Simulation summary

Calculations on orthorhombic PtYGe in #62 with DFT (PBE) yield a density of 10.03 g/cm³, a decomposition energy (negative if stable) of -140 meV atom⁻¹, a cohesive energy per atom of 5.63 eV per atom and a DOS at the Fermi level of 0.43 per eV per atom.
With r2SCAN meta-GGA, we obtain for hexagonal SnGa2Au3 in #194 a density of 11.65 g/cm³, a decomposition energy (negative if stable) of 34 meV atom⁻¹, a cohesive energy per atom of 3.36 eV per atom and a DOS at the Fermi level of 0.29 per eV per atom.
With r2SCAN+rVV10, we obtain for tetragonal PtBaSi3 in #107 a density of 7.09 g/cm³, a decomposition energy (negative if stable) of -24 meV atom⁻¹, a cohesive energy per atom of 5.22 eV per atom and a DOS at the Fermi level of 0.33 per eV per atom.
With DFT (PBE), we obtain for monoclinic MnCs2Cl4 in #11 a density of 2.87 g/cm³, a decomposition energy (negative if stable) of -5 meV atom⁻¹ and a cohesive energy per atom of 3.27 eV per atom.
Calculations on trigonal Tc2NiO8 in #147 with r2SCAN meta-GGA yield a density of 3.75 g/cm³, a decomposition energy (negative if stable) of -110 meV atom⁻¹ and a cohesive energy per atom of 5.08 eV per atom.
Calculations on rhombohedral Be3BC in #166 with r2SCAN+rVV10 yield a density of 2.43 g/cm³, a cohesive energy per atom of 5.23 eV per atom and a DOS at the Fermi level of 0.026 per eV per atom.
Calculations on triclinic MnVP2O8F2 in #2 with r2SCAN+U yield a density of 3.33 g/cm³ and a decomposition energy (negative if stable) of 16 meV atom⁻¹.
Calculations on elpasolite AlLiK2F6 with r2SCAN meta-GGA yield a density of 3.15 g/cm³, a decomposition energy (negative if stable) of -42 meV atom⁻¹ and a cohesive energy per atom of 4.71 eV per atom. In experiments on AlLiK2F6 (high-temperature form, P3m1), the density is 2.998 g/cm³ (single crystal, X-ray density, X-ray diffraction).
Calculations on monoclinic GaEuNaS3 in #12 with r2SCAN meta-GGA yield a density of 3.95 g/cm³ and a cohesive energy per atom of 3.97 eV per atom.
Calculations on Ni3Fe2TcO8 in R-3m with r2SCAN meta-GGA yield a density of 5.87 g/cm³, a decomposition energy (negative if stable) of -27 meV atom⁻¹ and a cohesive energy per atom of 5.24 eV per atom.
Calculations on tetragonal BaPo2 in #140 with r2SCAN+rVV10 yield a density of 7.40 g/cm³, a decomposition energy (negative if stable) of 28 meV atom⁻¹ and a cohesive energy per atom of 3.60 eV per atom.
Calculations on trigonal ZrAgSe2 in #164 with r2SCAN+rVV10 yield a density of 6.93 g/cm³, a decomposition energy (negative if stable) of 173 meV atom⁻¹, a cohesive energy per atom of 4.63 eV per atom and a DOS at the Fermi level of 0.42 per eV per atom.
Calculations on tetragonal Os2ZrSi2 in #129 with r2SCAN meta-GGA yield a density of 11.02 g/cm³, a decomposition energy (negative if stable) of 166 meV atom⁻¹, a cohesive energy per atom of 6.78 eV per atom and a DOS at the Fermi level of 0.67 per eV per atom.
With r2SCAN+rVV10, we obtain for orthorhombic BiOBr in #62 a density of 7.77 g/cm³, a decomposition energy (negative if stable) of 93 meV atom⁻¹ and a cohesive energy per atom of 3.49 eV per atom. When BiOBr (tetragonal, E0_1 type, P4/nmm) is measured, the density is 8.082 g/cm³.
Calculations on monoclinic NbSm6Na9O16 in #10 with r2SCAN meta-GGA yield a density of 5.35 g/cm³ and a decomposition energy (negative if stable) of 31 meV atom⁻¹.
With r2SCAN meta-GGA, we obtain for TiPtGa in P63/mmc a density of 11.32 g/cm³, a decomposition energy (negative if stable) of 17 meV atom⁻¹, a cohesive energy per atom of 5.29 eV per atom and a DOS at the Fermi level of 0.47 per eV per atom.